| crystal | symmetry | case | functional | remark | magnetic moment per atom [Bohr magnetons per atom] |
|---|---|---|---|---|---|
| BaMnOsO₆ | P312 | ++− spin pattern | r2SCAN meta-GGA | - | 0.11 |
| CrMn₂Pd | Fm3̄m | - | LDA (VWN) | doubtful | 1.19 |
| VTi₂Si₂C₅ | P3m1 | (112̄0) biaxial strain, ε = +1.5% | HSE06 hybrid DFT | doubtful: the cells may be in different spin or electronic states, so their differences needn't come from the stated change | 0.10 |
| LaCrO4 | I41/a | on the lattice of LaMoO4 | BEEF-vdW | - | 0.17 |